First-principles data

Q: What does r²SCAN with semicore states give for a Ga atom (bonded to 5 O at 1.84 to 2.10 Å) in amorphous InGaO_x (In/Ga = 1/5) (defect-free, quenched sample 6) (remark: such values missed their lab check; a learned potential made the glass)?
A: The C_Q(⁷¹Ga) is -15.1 MHz.

Q: What does optB86b-vdW on r²SCAN geometries give for Os migration by the vacancy mechanism in RuTi [Pm-3m] (on Ti's site, paired with a vacancy of Ti) (remark: not checked against measurements; may not be converged with the cell's size)?
A: The vacancy–solute binding energy, positive for attraction is 0.11 eV.

Q: What does r²SCAN on r²SCAN+rVV10 geometries give for a C atom (bonded to O and Cr, and to Si and Ni of the surface) of intact adsorbed Cr(CO)6 on pristine NiSi(010) in the Pnma setting with b as the smallest lattice parameter (coverage 0.89 per nm²) (remark: the thin slab distorts; the surface is metastable, as it has a lower form; at best metastable, as a reacted form is lower)?
A: The Q_Bader of C (ground state) is -0.39 e, the final-state Bader charge of C, including the core-hole charge is -0.83 e and the core-hole-induced increase in the adsorbate's Bader electron count (overestimates CT) is 1.00.

Task: estimate the HSE06-D3(BJ) on r²SCAN+rVV10 geometries result for one Br atom on free-standing graphene with a divacancy whose 4 rim atoms each carry one H (remark: barely checked against measurements).
Answer: E_ads at the preferred site (vs. isolated atom, > 0 if bound) 0.90 eV, energy relative to ½ Br₂, at its deepest site 0.25 eV and lowest-energy-site energy relative to adsorption on the pristine layer -0.32 eV

Task: estimate the HSE06 on r²SCAN geometries result for an O atom (neighbours Zn at 1.98 Å (which has 4 O), In at 2.11 Å (5 O), In at 2.24 Å (5 O), In at 2.26 Å (5 O); 2.55 Å from the defect) at an O vacancy holding one H (charge -1; as H on metal; the missing O was bonded to 1 In, 1 Ga and 2 Zn; nearest metals Ga at 1.8 Å, Zn at 2.1 Å, In at 2.4 Å, Zn at 2.7 Å and Ga at 3.2 Å) in amorphous oxide with a metal composition of In:Ga:Zn = 3:2:1 (remark: such values missed their lab check; a learned potential made the glass; it may ionize in a larger cell; metals trap two of the electrons, and in HSE06 such forms are almost never as stable as charge +1).
Answer: ¹⁷O quadrupole coupling C_Q (eQV_zz/h) -2.62 MHz and asymmetry parameter of the nuclear quadrupole interaction 0.59

Task: estimate the r²SCAN on r²SCAN+rVV10 geometries result for 2H-MoS₂:Zr (P63/mmc, 12.5% Mo-site substitution, [Zr] = 2.3×10²¹ cm⁻³) (bulk layered crystal, periodic array of neutral dopants, at the undoped r2SCAN+rVV10 lattice, no spin-orbit coupling) (remark: the same calculation in HSE06 missed its lab check).
Answer: Drude optical mass parallel to c for the rigid valence bands of the undoped host with the same number of holes 1.63 mₑ and m*_opt ⊥ c (rigid-band model of the undoped host at the same hole density) 0.929 mₑ

Task: estimate the DFT (r2SCAN) result for an H atom (neighbours In at 1.75 Å (which has 4 O), Ga at 1.86 Å (3 O); nearest O at 2.34 and 2.36 Å) at an O vacancy with one H 2.9 Å away (charge -1; as H on metal; the missing O was bonded to 1 In and 2 Ga; the metals nearest to the vacant site are Ga at 1.4 Å, Ga at 1.6 Å, In at 2.2 Å, Ga at 2.8 Å and Ga at 3.5 Å) in amorphous oxide with a metal composition of In:Ga:Zn = 2:3:1 (remark: such values missed their lab check, which had only other elements; a learned potential made the glass; metals trap two of the electrons, and in HSE06 such forms are almost never as stable as charge +1).
Answer: ²H quadrupolar coupling constant (C_Q) 0.078 MHz and asymmetry parameter of the nuclear quadrupole interaction 0.16

Q: What does ωB97M-V/SMD//B3LYP-D4 give for the cleavage of the Si–Cl bond in Si(SiH₃)₃–Cl (a cluster model of halogen-etched silicon) by HF in aqueous solution (6 further explicit waters, etchant at 1 mol/L, associative path) (remark: this method missed its lab check; no saddle was found, so a constrained structure stands in for it)?
A: The Gibbs energy of activation Δ‡G for TS1 measured from the isolated reactants (formation of the Si-F bond, 25 °C) is 30.8 kJ/mol and the G(TS2) − G(separated reactants) for the Si–Cl bond-breaking step at 25 °C is 2.2 kJ/mol.

Q: What does PBEsol ΔSCF on r²SCAN+rVV10 geometries give for an N atom (in C4H14N2OZr; bonded to H, 2 C and Zr; donating an H bond to O) of the adsorbed product of the step O-Zr(NMe2)3* + H2O → O-Zr(NMe2)2(OH)* + HNMe2 (earlier: Zr(NMe2)4 binds at O-H and loses NMe2 as HNMe2) on amorphous Ta₂O₅ with a surface OH density of 4.7 nm⁻² (coverage 0.79 per nm²) (remark: not checked against measurements; one small patch, and a learned potential made the glass; the surface is metastable, as it has a lower form; one NMe2 had taken a further hydrogen beforehand, which the equation doesn't show; the product may have lower forms)?
A: The change in N 1s binding energy from that of N bonded to 2 C and Zr in tetrakis(dimethylamino)zirconium vapour is 1.75 eV.

Q: What does rev-vdW-DF2//r²SCAN+rVV10 give for the reaction S(g) → S(surface) on initially bare Ru(10-10), after adsorbing 6.5 S per nm² (0.92 nm² cell) (remark: r2SCAN+rVV10 missed its lab check; r2SCAN+rVV10's magnetism here may be an artefact)?
A: The cumulative average reaction energy up to this coverage, starting from zero is -5.85 eV.

Task: estimate the RPBE result for Ta substituting for Ir at the Σ3 (112)[11̄0] symmetric tilt grain boundary in IrAl with the CsCl structure (one solute atom per 0.88 nm²) (remark: not checked against measurements).
Answer: energy change on moving the solute from a substitutional site in bulk IrAl to the most stable segregation site -1.04 eV

Q: What does HISS give for a near-interface N dangling bond back-bonded to three Ga atoms in Al₂SiO₅/GaN(0001) (1.1 Å into the GaN from interface 2, the N face, (000-1), of GaN against Al2SiO5, total charge 0, reaction: N-H + H′2 → N-H′ + HH′) (remark: one path at one site in one model; not checked against measurements)?
A: The energy of the initial state with respect to a lone neutral passivated site and a free H₂ molecule is 1.09 eV, the transition-state energy relative to the isolated neutral passivated site and gas-phase H₂ is 2.75 eV and the final-state energy EFS measured from the neutral passivated site and gas-phase H₂ at infinite separation is 1.09 eV.

Task: estimate the r²SCAN+rVV10 result for RuCp2 adsorbed on fluorinated α-Al2O3(0001), with 5.1 terminal F and 5.1 bridging F per nm² (coverage 0.73 per nm², intact) (remark: a bond of the surface opens).
Answer: distortion energy of the surface on adsorption 3.73 eV, E(adsorbate in adsorbed geometry) − E(relaxed free adsorbate) 0.57 eV, adsorbate-surface interaction energy E_int at the adsorbed geometry -5.52 eV and nonlocal dispersion component of E_ads -0.73 eV

Q: What does DFT (r2SCAN) give for an intact Si–O bond near the interface between HfO₂ and Si(001) (0.4 Å into the Si from interface 1, the upper (001) face of Si against HfO2, total charge 0, reaction: Si-O + H2O → Si-OH + H-O) (remark: one path at one site in one model; the bonds that change differ from those named; only H's modes are counted, with one too many at the saddle; not checked against measurements)?
A: The zero-point energy of the transition state minus that of the reactant state, with hydrogen is -0.080 eV, the zero-point vibrational energy (ZPVE) correction to the forward barrier height, deuterium case is -0.056 eV, the zero-point vibrational energy correction to the reverse activation barrier, ordinary hydrogen (¹H) is -0.047 eV, the ZPE correction to the reverse activation energy (D) is -0.033 eV, the ZPE correction to the reaction energy (H) is -0.033 eV and the reaction ZPE change, products minus reactants, with D is -0.023 eV.

Q: What does PBEsol on r²SCAN geometries give for Hf at the Zr position (Hf_Zr) in ZrN [Fm3̄m] (remark: not checked against measurements)?
A: The dissolution energy of Hf with elemental bulk Hf and Zr as reference states is 0.09 eV.

Task: estimate the DFT (r2SCAN) result for an O atom (neighbours Ga at 1.89 Å (which has 4 O), Ga at 1.89 Å (3 O), In at 2.18 Å (5 O); 2.8 Å from the defect) at interstitial H (charge -1; as H on metal; nearest metals Ga at 1.6 Å, Ga at 2.2 Å, Ga at 2.6 Å, In at 2.8 Å and Ga at 3.1 Å) in amorphous InGaO_x (In/Ga = 1/2) (remark: such values missed their lab check; a learned potential made the glass; usually not the lowest form at this charge).
Answer: ¹⁷O quadrupole coupling C_Q (eQV_zz/h) 3.53 MHz and asymmetry parameter of the nuclear quadrupole interaction 0.37

Task: estimate the HISS result for Mn at the Si position (Mn_Si) in sinoite (Si₂N₂O) (net spin 2 μB at charge +1 and 3 μB at charge 0) (remark: such barriers missed their lab check, and real ones can be far lower).
Answer: classical hole-capture energy barrier from the crossing of the configuration-coordinate curves, initial charge 0 0.00 eV and nonradiative hole capture barrier in the Marcus approximation, charge state 0 before capture 0.00 eV

Q: What does DFT (r2SCAN) give for GeTe [R3m] (polar rhombohedral structure, in uniaxial strain normal to (10-10), lateral lattice held)?
A: The tensile stress (true) at 4.5% extension is 1.42 GPa and the tensile stress (true) at 6% extension is 1.22 GPa.

Q: What does ωB97X-D3(BJ) give for the pre-reactive complex for gas-phase ligand exchange between TiH₃F and BH₃ to form TiH₄ and BH₂F (singlet)?
A: The B–F separation for the bond created by the reaction is 3.42 Å and the Mayer bond order of the B–F bond formed in the reaction is 0.00.

Task: estimate the hybrid DFT (HSE06) result for P on Si's site in ZrSiO4 [I41/amd] (net spin 1 μB at charge -2 and 0 μB at charge -3, in a metastable form at charge -2) (remark: it has rearranged away from the named sites; one charge is never the lowest (negative U)).
Answer: mass-weighted displacement ΔQ between charge states -2 and -3 3.49 amu^½ Å and largest shift in atomic position between the relaxed -2 and -3 charge states 0.42 Å

Task: estimate the DFT (PBEsol) result for the band of the O-H stretch of weakly hydrogen-bonded OH bonded to three La (the lower in wavenumber of 2 such; one mode per cell) at the reacting site after the step O-HfCl3* + H2O → O-HfCl2(OH)* + HCl (earlier: HfCl4 binds at O-H and loses Cl as HCl) on hydroxylated hexagonal La₂O₃(0001) at a coverage of 10.0 OH per nm² (1.2 nm² cell) (remark: not checked against measurements; one of several forms of this termination; the product may have lower forms; rough, from few k-points).
Answer: IR intensity per cell summed over both in-plane directions 390 km/mol

Q: What does harmonic transition-state theory on rev-vdW-DF2 give for the surface reaction Ir(acac)(CO)₂(ads) → Ir(CO)₂(ads) + acac(ads) on Ir(100) (acac: acetylacetonate) (remark: this method missed its lab check on barriers; it probably has a faster way to split; only an estimate, as no saddle converged)?
A: The log₁₀ of the forward rate constant kf (s⁻¹) at 200 °C is 7.7, the log₁₀ of the forward rate constant kf (s⁻¹) at 300 °C is 8.7, the log₁₀ of the forward rate constant kf (s⁻¹) at 400 °C is 9.5, the log10 of the backward rate constant in site⁻¹ s⁻¹ at 300 °C and unit coverages is 3.4 and the log10 of the probability of reaction per surface impingement from the gas at 300 °C is 0.0.

Q: What does DFT (PBEsol) give for the amorphous phase of Ni₇₂Al₁₈C₁₀ (melt-quenched, begun with parallel moments) (remark: some light atoms bonded to each other; a learned potential made the glass)?
A: The typical spacing between each carbon atom and the closest other carbon atom is 3.25 Å, the typical nearest-neighbour distance from C to Al is 3.02 Å, the typical nearest-neighbour distance from C to Ni is 1.86 Å, the typical spacing between each aluminum atom and the closest other aluminum atom is 2.86 Å, the typical nearest-neighbour distance from Al to Ni is 2.35 Å and the typical spacing between each nickel atom and the closest other nickel atom is 2.38 Å.

Q: What does r²SCAN ΔSCF on r²SCAN+rVV10 geometries give for a C atom (in a molecule with no bond to the surface; bonded to 3 H and C) of intact adsorbed EtCOOH on Si(100)-(2×1), with one OH and one H on each dimer, and every OH on the same side of the row (coverage 0.85 per nm²) (remark: the surface is metastable, as it has a lower form; at best metastable, as a reacted form is lower)?
A: The binding energy Eb of the carbon 1s level with respect to the vacuum level of the surface without adsorbates (calibrated to one measured line) is 289.92 eV.